{"compound": "NiNbTa", "space_group": "Fddd, #70", "system": "(100)-oriented surface, 6.3 Å thick", "method": "DFT-PBEsol", "density of states within about 0.2 eV of the Fermi level [states/eV per atom]": 1.206}
{"compound": "AlPd4Ti3", "space_group": "Pmma, #51", "system": "neutral v_Al, supercell size: 32 atoms", "method": "DFT-r2SCAN", "mean outward shift of the defect site's first shell of neighbours [Å]": -0.008, "largest shift of a host atom [Å]": 0.252}